First-principles data

crystal  space group  case  theory  remark  result
BiSbSe2Te  R3m  free-standing 2D crystal, 3 layers  PBE+D3(BJ)  -  mean NN distance 2.904 Å; height difference Δz between the highest and lowest atoms 26.49 Å; mean layer spacing 9.635 Å
AgAl3  R-3m  (010) surface, 8.7 Å film  EAM (force field)  -  surface energy γ 1.08 J m⁻²
TlAlPAs  P3m1  (11-20) face, 4.1 Å film  optB86b-vdW  doubtful: it includes the strain energy of another functional's geometry  surface energy γ 0.51 J m⁻²
Cu3NbSe3S  R3m  neutral Nb vacancy (V_Nb), 32-atom cell, from the pure elements  PW91  doubtful: it includes the strain energy of another functional's geometry  formation enthalpy 5.33 eV
WMoSi4  C2/m  (100) face, 3.9 Å film  DFT-PBEsol  -  surface energy γ 2.64 J m⁻²
MnHgSeTe  P3m1  -  DFT (LDA)  not the ground state  DOS near E_F (about ±0.2 eV) 0.111 states/eV per atom; spin polarization P close to the Fermi level 20.25 %; largest local magnetic moment (spin contribution) 4.670 μ_B
Pt4S2Se3Te3  P3m1  -  PBE+D3(BJ)  doubtful: it relaxed to a cell whose proportions differ from the given one's by over 8%  DOS near E_F (about ±0.4 eV) 0.321 states/eV per atom
HfZrVTiO8  Pm  -  DFT-PBE  -  largest local magnetic moment (spin contribution) 1.026 μ_B
MoSTe  -  sheet  DFT-PBE  -  cell parameter a 3.365 Å; mean NN distance 2.532 Å; height difference Δz between the highest and lowest atoms 3.377 Å; average distance between S and its 3 nearest neighbours 2.438 Å
HfTiN2  P4/mmm  -  DFT-PBE  -  atomic volume 10.8 Å³ per atom
Nb2MoN3  P-6m2  -  DFT-PBEsol  doubtful  DOS near E_F (about ±0.4 eV) 0.314 states/eV per atom
Al7AsSb6  R3m  Zn substituting for Al (site 1 of 7), 14.3% Zn  DFT-r2SCAN  -  cell parameter a 4.284 Å; c-axis lattice parameter 74.94 Å; average nearest-neighbor distance at the 4-coordinate dopant site 2.658 Å; atomic volume change ΔΩ/Ω_0 -0.775 %